Computed values

Q: What does r²SCAN+rVV10//rev-vdW-DF2 give for the reaction SiCl3N(CH3)2* → SiCl2N(CH3)2* + Cl* on Ni-terminated δ-Ni2Si(100) (axes b < a < c) (remark: not checked against measurements)?
A: The reaction energy (each species adsorbed separately) is -1.03 eV.

Task: estimate the rev-vdW-DF2 result for SiCl2N(C(CH3)(NCH3))(CH3)* → Me-amd* + SiCl2* on the Si-terminated CoSi2(111) surface (Me-amd: N,N'-dimethylacetamidinate) (remark: this method missed its lab check).
Answer: activation barrier from the adsorbed reactant 0.73 eV

Q: What does DFT-PBEsol give for polar o-ZrO2 with 6.25% of the cations replaced by Gd and 1.56% of the O sites left vacant as compensation ((001)-oriented film, ε = +3% (biaxial), one Zr30Gd2O63 special quasirandom structure, monodomain, x1 along the long cell axis, x3 along P referenced to fluorite) (remark: not checked against measurements)?
A: The elastic constant C44 is 66 GPa, the elastic constant C55 is 43 GPa and the elastic constant C66 is 73 GPa.

Task: estimate the rev-vdW-DF2 on r²SCAN+rVV10 geometries result for one H2O molecule in amorphous hydrogenated silicon carbonitride (a-SiCN:H) containing 39 at.% hydrogen (Si36N22C28H54 model) (lowest-energy solute site in one amorphous cell, centred 2.33 Å from the nearest atom of the solute-free host, minimum solute–host separation r(H–N) = 1.98 Å) (remark: not checked against measurements; the glass is a bond-switching model; for the intact gas, which may also react with the glass).
Answer: solution energy (from the free gas, negative if bound) -0.54 eV

Q: What does PBEsol on r²SCAN+rVV10 geometries give for an unsupported (001) nanosheet comprising 6 cationic layers of m-HfO2 (P21/c) (2 HCl adsorbed on each surface per 26 Å² cell) (remark: not checked against measurements)?
A: The surface energy (mean of both faces, relative to the crystal and free HCl at 0 K) is -0.12 J/m2, the energy relative to the bulk monoclinic (P21/c) phase and free HCl at 0 K is -32.4 meV per cation and the energy change from the bare film (per HCl taken up, negative if favorable) is -1.495 eV.

Q: What does r²SCAN+rVV10 give for a free-standing (100) slab of antipolar orthorhombic (Pbca) ZrO2 with 6 cation layers (planes indexed using lattice constants 10.1, 5.3, 5.1 Å, surface oxygen replaced by NH, 2 on each face of the 27 Å² cell) (remark: not checked against measurements)?
A: The effective coordination number in cation layer 1 (counted from the surface, mean of both faces) is 5.7, the effective coordination number in cation layer 2 (counted from the surface, mean of both faces) is 6.7 and the effective coordination number in cation layer 3 (counted from the surface, mean of both faces) is 6.9.

Q: What does r²SCAN+rVV10 + SOC give for F_ad on free-standing puckered single-layer GeS (remark: one charge is never the lowest in HSE06 (negative U); such values missed their lab check)?
A: The transition level above valence band (+1/0) is 0.91 eV, the transition level below conduction band (+1/0) is 1.05 eV, the transition level relative to the vacuum level (+1/0) is -4.43 eV, the transition level above valence band (0/-1) is 0.70 eV, the transition level below conduction band (0/-1) is 1.26 eV and the transition level relative to the vacuum level (0/-1) is -4.64 eV.

Task: estimate the r²SCAN on r²SCAN+rVV10 geometries result for intact adsorbed PH3 on bare (001) surface of C54-TiSi2 (0.64 nm⁻² coverage) (remark: the thin slab distorts; the surface is metastable, as it has a lower form; at best metastable, as a reacted form is lower).
Answer: work function with the adsorbate 3.49 eV

Q: What does a mean-field microkinetic model on rev-vdW-DF2 (worse than guessing on published processes) give for thermal ALD of Ir on Ir(111) from Ir(acac)(CO)2, then H2O2 (doses: 10 Pa for 2 s then 100 Pa for 10 s, with 5 s purges, acac: acetylacetonate) (remark: this model missed its lab check; the model has no sink for the precursor's carbon, so any that stays limits growth; self-limited growth)?
A: The net Ir growth per cycle (200 °C) is 3.0 atoms/nm² and the net Ir growth per cycle (300 °C) is 3.9 atoms/nm².

Q: What does harmonic transition-state theory on rev-vdW-DF2 give for the reaction RhCl(PF3)2* + Al* → Rh(PF3)2* + AlCl* on the Rh(111) surface (remark: this method missed its lab check on barriers)?
A: The log10 of the forward rate constant in s⁻¹ (200 °C, per site at unit coverages) is 12.8, the log10 of the forward rate constant in s⁻¹ (300 °C, per site at unit coverages) is 12.9 and the log10 of the forward rate constant in s⁻¹ (400 °C, per site at unit coverages) is 13.0.

Q: What does LAK on r²SCAN geometries give for an In atom (neighbours O at 2.06, 2.10, 2.17, 2.20 and 2.44 Å; nearest metal In at 3.29 Å; 1.91 Å from the defect) at an O vacancy (charge +1; the missing O was bonded to 4 In; nearest metals In at 1.9 Å, In at 2.2 Å, In at 2.3 Å, In at 2.6 Å and In at 3.6 Å) in amorphous In2O3 (remark: not checked against measurements; a learned potential made the glass; it may ionize in a larger cell; the isotropic part lacks core polarization; this form is never the stable one in HSE06)?
A: The isotropic ¹¹⁵In hyperfine coupling is 680 MHz, the principal ¹¹⁵In hyperfine value (smallest in size) is 653 MHz, the principal ¹¹⁵In hyperfine value (middle in size) is 654 MHz and the principal ¹¹⁵In hyperfine value (largest in size) is 733 MHz.

Q: What does DFT-HSE06 give for a defect pair of a fluorine atom occupying an oxygen lattice site and the oxygen vacancy (F_O–V_O) in alpha-quartz silicon(IV) oxide (charge 0, spin 1/2, about C1 symmetry, nucleus: O with 2 Si at 1.62 to 1.65 Å, 1.65 Å from the atom with the most spin, the lower in isotropic coupling's size of 2 such)?
A: The isotropic ¹⁷O hyperfine coupling a is -11.3 MHz, the axial ¹⁷O hyperfine coupling b (A∥ = a + 2b) is -10.9 MHz, the quadrupole coupling eQVzz/h of ¹⁷O is -4.87 MHz, the field-gradient asymmetry η is 0.30, the net spin on the atom (in its Voronoi cell) is 0.062 electrons and the net s spin on the atom (in its PAW sphere) is 0.002 electrons.

Q: What does ωB97M-V/SMD//B3LYP-D4 give for the intermediate in the aqueous cleavage of the Si-O bond of C6H18O3Si3 (SMILES C[Si]1(C)O[Si](C)(C)[O:2][Si:1](C)(C)O1, between its mapped atoms) by OH⁻ (3 further explicit waters, etchant at 1 mol/L, associative path; at this point: adduct)?
A: The Si-O Wiberg bond order (bond to the leaving group) is 0.44, the intrinsic atomic orbital charge on the central Si is 1.64 e and the intrinsic atomic orbital charge on the leaving O is -1.01 e.

Q: What does r²SCAN+rVV10//rev-vdW-DF2 give for atomic O adlayer on Al-terminated Al3Ti(110) (cell cross-section 1.4 nm^2) (remark: not checked against measurements; may be too high, as it was run without spin)?
A: The mean formation energy per adsorbate (0.7 per nm², against O2(g)) is -4.37 eV.

Q: What does r²SCAN+rVV10//rev-vdW-DF2 give for *CoF → *Co + *F on the mixed Co/Si-terminated CoSi(100) surface (remark: the same calculation in rev-vdW-DF2 missed its lab check; the energy of spin polarization is rev-vdW-DF2's; the saddle has no imaginary mode on a rigid slab; the slab's lower magnetic state isn't used)?
A: The activation barrier from the adsorbed reactant is 0.72 eV.

Q: What does CCSD(T)//ωB97X-D3(BJ) give for gaseous BCl2(NEtMe) (name: dichloro(ethylmethylamino)borane) (remark: not checked against measurements; the ion is at best metastable)?
A: The anion vertical detachment energy is 0.61 eV.

Task: estimate the one-shot HSE06 on r²SCAN+rVV10 orbitals and geometries result for a free-standing wurtzite (P6_3mc) ZnO(11-20) slab with 8 cation layers (pristine surface) (remark: not checked against measurements; the k-mesh can miss a band edge).
Answer: electron affinity (from the bulk band edge, mean of both faces) 4.75 eV

Task: estimate the DFT-r2SCAN result for hydrogen interstitial defect in a-In-Ga-O, In/Ga = 1/5 (H in a hydroxyl, charge state q = -1, hydroxyl O attached to Ga at 1.98 Å and to In at 2.11 Å, next O 1.7 Å from this H) (remark: a learned potential made the glass; this method's wavenumbers just missed their lab check).
Answer: harmonic O-H stretch wavenumber 3303 cm-1, O-H bond length 0.984 Å and Bader charge of H 0.61 e

Task: estimate the r²SCAN+rVV10 result for a metal-ferroelectric-metal stack of (001)-oriented P4mm PbTiO3 and Ir(001) electrodes at zero bias (17 cation planes thick, ending in TiO2, fcc Ir strained to fit the film, abrupt single-domain model) (remark: not checked against measurements; carriers spilled into the film in r2SCAN+rVV10, so barriers and fields reflect a pinned band edge, not the interface).
Answer: out-of-plane zero-field polarization of the structure in the film's middle 77.1 μC/cm² and electric displacement field in the film's middle 75.4 μC/cm²

Q: What does RPBE//rev-vdW-DF2 give for CHC on Mo(110) (cell cross-section 1.12 nm^2) (remark: a forced packing, past saturation)?
A: The mean formation energy per adsorbate (8.0 per nm², against CH4(g) and H2(g)) is 2.72 eV.

Q: What does LC-ωPBE-D3(BJ)/SMD//B3LYP-D4 give for the aqueous reaction H2O2 + SiH2(OH)(SiH3) → H2O + SiH2(OH)(OSiH3) (undissociated molecules at 1 mol/L in pure water, no explicit solvent) (remark: checked against only a few measurements)?
A: The Gibbs energy of reaction at 25 °C is -524.8 kJ/mol.

Task: estimate the r²SCAN+rVV10//rev-vdW-DF2 result for *W(CO) → *W + *CO on W(110) (remark: the same calculation in rev-vdW-DF2 missed its lab check).
Answer: activation barrier from the adsorbed reactant 0.18 eV

Task: estimate the DFT-HSE06 result for an aluminum atom occupying a hafnium lattice site (Al_Hf) in hafnium zirconate (space group Cmmm, No. 65) (remark: the host's gap may be too narrow; not checked against measurements).
Answer: transition level above valence band (+3/+2) 0.50 eV and transition level below conduction band (+3/+2) 4.82 eV

Q: What does ωB97X-D3(BJ) give for gaseous Al(GeH3)Cl2⁻ (doublet, anion of: dichloro(germyl)aluminium)?
A: The zero-point energy is 0.692 eV, the lowest harmonic wavenumber is 74 cm-1 and the highest harmonic wavenumber is 2061 cm-1.